Computed values

When Au3 Sn5 Sr2 (Ibam) is calculated with r2SCAN, the mean Bader charge (Sr) is 1.45 e, the mean Bader charge (Au) is -1.08 e and the mean Bader charge (Sn) is 0.06 e.